{"compound": "monoclinic ZrO₂", "system": "Ir substituting for Zr, charge +3, spin 2, about C1 symmetry, nucleus: Ir with 6 O at 1.86 to 2.00 Å, part of the defect and with the most spin", "method": "DD-PBE0 on HSE06 geometries", "remark": "transition-metal guests' couplings missed their lab check; the orbital term is left out, and may be large; the isotropic part lacks core polarization", "anisotropic ¹⁹³Ir hyperfine constant b (A∥ = a + 2b) [MHz]": 0.62}
{"compound": "4H-SiC", "system": "Ir substituting for Si, 4H polytype, charge -2, spin 3/2, on the hexagonal site of Si, about C3v symmetry, nucleus: Ir with 4 C at 2.06 to 2.08 Å, part of the defect and with the most spin", "method": "DD-PBE0 on HSE06 geometries", "remark": "transition-metal guests' couplings missed their lab check; the orbital term is left out, and may be large; the isotropic part lacks core polarization", "anisotropic ¹⁹³Ir hyperfine constant b (A∥ = a + 2b) [MHz]": -0.71}